At the PBEsol+U level, the Co_Ga defect in orthorhombic Mg2GaSbN4 [Pmn2_1, no. 31] (1 in 4) shows a net spin magnetic moment per cell of 4 μ_B and a maximum atom-resolved spin moment of 2.836 μ_B.